Within DFT (LDA), Co2Ag2Cu3 (Cm) (remark: doubtful: it includes the strain energy of another functional's geometry) is found to have a formation energy of 0.25 eV per atom.
In the lab, AuZn3 (Pm-3n) shows a formation enthalpy of -93.8 kJ/mol (298 K). Within AM05, AuZn3 (Pmm2) is found to have a formation energy of -0.14 eV per atom.
Measurements on Ga0.6In0.4P (alloy, F-43m) find an optical gap of 1.85 eV (continuous film 3-3.5 nm thick on GaP(111), ion-implanted and annealed, light absorption edge extrapolation). Within DFT-HSE06, In2Ga3P5 (Cm) is found to have a computed band gap of 2.05 eV.
Within DFT-PBEsol, CrPt5 (P4/mmm) is found to have a computed band gap of 0.00 eV.
Pb2BiSbTe5 (P1) was studied in DFT-r2SCAN, where its volume equals 36.7 Å³ per atom.
orthorhombic Ti3Sn (under an applied pressure of 4 GPa) was studied in DFT (LDA), where its density of states within about 0.2 eV of the Fermi level equals 0.884 states/eV per atom.
Within GLLB-SC, PdSiSe3 (C2/m) (under uniaxial strain of +2% in the [100] direction) is found to have an electron effective mass of 0.38 electron masses.
TaPt6Ni2 (C2/m) was studied in DFT-r2SCAN, where its volume equals 14.5 Å³ per atom.